Task: estimate the PBEsol result for a two-dimensional structure of TaSnSe₄ (strained +4.8% along both in-plane axes).
Answer: work function 5.38 eV

Q: What does LDA give for B₆P₅N (Cm, monoclinic) (under +1.5% shear between [100] and [010])?
A: The orientationally averaged effective hole mass (harmonic average) is 0.322 m₀.

Q: What does PBEsol give for rock-salt LuBi (Fm3̄m, cubic)?
A: The electronic DOS in a window of about ±0.2 eV centered on the Fermi energy is 0.153 states/eV per atom and the mean magnitude of the group velocity on the Fermi surface is 7.529 10⁵ m/s.

Q: What does PET-OMat-S (machine-learned potential) give for Pb5STe4 (I4/mmm)?
A: The c44 is 10.85 GPa and the VRH Poisson's ratio is 0.287.

Q: What does HSE06@PBE give for GaAlS₃ (R3̄, rhombohedral)?
A: The computed energy band gap is 2.56 eV.

Q: What does PBEsol give for GeSi2O6 (C2) (-0.8% uniaxial strain along [001])?
A: The elastic strain energy is 0.288 meV/atom and the uniaxial stress (tension positive) is -0.736 GPa.

Q: What does PBEsol give for Mn3Cd3O8 (C2/m)?
A: The magnetic moment per atom is 0.72 μ_B/atom.

Task: estimate the PBE result for Ge₃N₂P₂ (Pm, monoclinic) (-1% isotropic strain within the (001) plane).
Answer: longest P–neighbour distance in the first coordination sphere 2.597 Å and out-of-plane strain normal to (001) 0.995 %

Q: What does PBEsol give for K₂PdC₂ (P3̄m1, trigonal) (-2.25% isotropic strain within the (101̄0) plane) (remark: doubtful)?
A: The orientationally averaged effective hole mass (harmonic average) is 0.651 m₀.

Task: estimate the PBEsol result for TaSTe (F-43m) (on the lattice of ReSTe) (remark: doubtful).
Answer: electronic DOS in a window of about ±0.4 eV centered on the Fermi energy 0.640 states/eV per atom

Q: What does RPBE give for La₂Rh₂In (P4/mbm, tetragonal)?
A: The electronic DOS in a window of about ±0.2 eV centered on the Fermi energy is 0.639 states/eV per atom.

Task: estimate the PBEsol result for Pt₃PdSi₄ (Pmc2₁, orthorhombic) (uniaxial strain ε = -1.5% along [100]).
Answer: longest Pd–neighbour distance in the first coordination sphere 2.895 Å and average strain perpendicular to the loading direction 0.549 %

Q: What does r2SCAN give for Hf4ZrNbN6 (P3m1) (+3% biaxial strain in the (0001) plane, other dimensions held)?
A: The electronic DOS in a window of about ±0.4 eV centered on the Fermi energy is 0.325 states/eV per atom, the elastic strain energy is 38.38 meV/atom and the direction-averaged in-plane stress σ_ip (positive for tension) is 17.05 GPa.

Task: estimate the PBE result for Ag6ZnSi (Pmm2).
Answer: computed energy band gap 0.00 eV

Q: What does MACE-MPA-0 (machine-learned potential) give for Si3GeSn2 (Imm2) (+2% biaxial strain in the (001) plane)?
A: The elastic strain energy is 4.067 meV/atom and the direction-averaged in-plane stress σ_ip (positive for tension) is 1.249 GPa.

Q: What does PBE give for MgNiO₂ (R3̄m, rhombohedral)?
A: The largest local spin magnetic moment μ_spin is 1.581 Bohr magnetons.

Task: estimate the PBEsol result for GeSb (Fm3̄m, cubic).
Answer: volume 23.4 Å3/atom

Task: estimate the PBE+D3(BJ) result for Hf₂ZrSSe₅ (P3m1, trigonal) (-0.8% isotropic strain within the (0001) plane).
Answer: out-of-plane strain normal to (0001) 0.303 %

Task: estimate the PBE+D3(BJ) result for Hg₂AsF (P6̄m2, hexagonal).
Answer: electronic DOS in a window of about ±0.2 eV centered on the Fermi energy 0.231 states/eV per atom

Task: estimate the r2SCAN result for Ru₃Cu₂NiAl₆ (Cmmm, orthorhombic) (uniaxial strain ε = -3.6% along [010]).
Answer: longest Ru–neighbour distance in the first coordination sphere 2.987 Å and average strain perpendicular to the loading direction 0.940 %

Q: What does PBE+U give for CsCr₃F₁₀ (Fm3̄m, cubic)?
A: The magnetic moment per atom is 0.64 μ_B/atom.

Q: What does r2SCAN give for RbFeF₄ (P4/mmm, tetragonal) (+2% isotropic strain within the (001) plane)?
A: The magnetic moment per atom is 0.00 μ_B/atom.

Q: What does PBEsol give for GeSi₂N₄ (Pm, monoclinic) (remark: doubtful: it includes the strain energy of another functional's geometry)?
A: The formation energy per atom is -0.88 eV per atom.

Task: estimate the PET-OMat-S (machine-learned potential) result for ordered PtGe₀.₅Si₀.₅ (Cm, monoclinic).
Answer: formation energy per atom -0.56 eV per atom

Task: estimate the revPBE result for ordered LiTa₀.₅Nb₀.₅O₃ (R3, rhombohedral) (remark: doubtful).
Answer: electron effective mass m* 1.25 m₀

Q: What does optB88-vdW give for WN (P6₃mc, hexagonal)?
A: The formation energy per atom is -0.29 eV per atom.
Experimentally, WN (phase not stated) has a formation enthalpy of -0.124 eV/atom.

Task: estimate the PBEsol result for Cu₂ScGaO₄ (P3̄m1, trigonal).
Answer: c44 22.89 GPa, VRH Poisson's ratio 0.353, longitudinal wave velocity of the polycrystalline aggregate 6.401 km/s, transverse acoustic velocity v_T in polycrystalline form 3.053 km/s and θ_D from elastic constants 449.1 K

Q: What does LDA give for KBiZr₂O₆ (C2/m, monoclinic)?
A: The orientationally averaged effective hole mass (harmonic average) is 0.698 m₀.

Task: estimate the PBE result for epsilon-FeSi-type NiSi (under uniaxial strain of +2% in the [001] direction, other dimensions fixed).
Answer: ⟨d_NN⟩ 2.378 Å, shortest center-to-vertex distance in the Si coordination polyhedron 2.378 Å and longest Si–neighbour distance in the first coordination sphere 2.486 Å

Task: estimate the PBE result for TaW₂Mo₃C₆ (P3m1, trigonal).
Answer: volume 10.7 Å3/atom

Task: estimate the PBEsol result for ordered Na₀.₅Li₀.₅NbO₃ (R3, rhombohedral) (+1% isotropic strain within the (0001) plane).
Answer: volume 11.5 Å3/atom

Q: What does SevenNet-l3i5 (machine-learned potential) give for ZrS2 (P42/nmc)?
A: The volume is 21.4 Å3/atom.